Pb segregated at the Σ5 (210)[001] symmetric tilt grain boundary in bcc Mo, solute on the Mo site 0.3 Å away from the interface plane, boundary area of 0.89 nm² per solute atom by DFT-r2SCAN (remark: this method missed its lab check) => energy change on moving the solute from a substitutional site in bulk Mo to the segregation site -0.68 eV